Calculated properties

Formula & System & Functional & Remark & Result \\
\hline
CH3I adsorbed on Mo(110) & - & r²SCAN+rVV10//rev-vdW-DF2 & the same calculation in rev-vdW-DF2 missed its lab check & adsorption energy (negative if bound) -1.42 eV; formation energy (against CH4(g), HI(g) and H2(g)) -0.69 eV \\
CH4 on the (111) surface of iridium precovered with 7.8 CH3 species per nm² & A = 1.03 nm² & optB88-vdW//rev-vdW-DF2 & the same calculation in rev-vdW-DF2 missed its lab check on clean surfaces & adsorption energy (negative if bound) -0.16 eV; change in adsorption energy from the clean surface (positive if weaker) 0.01 eV \\
atomic H adsorbed on bare 4H-SiC(11-20) & coverage 0.93 per nm² & HSE06-D3//r²SCAN+rVV10 & the same calculation in r2SCAN+rVV10 missed its lab check & adsorption energy (negative if bound) -3.09 eV; adsorption energy (against half a free H2 molecule) -0.82 eV \\
(2,4-dimethylpentadienyl)(ethylcyclopentadienyl)ruthenium adsorbed on Ru(0001), with a full layer of H in fcc hollows & non-dissociative adsorption, θ = 0.99 nm⁻² & rev-vdW-DF2 & not checked against measurements & adsorption energy (negative if bound) -0.82 eV \\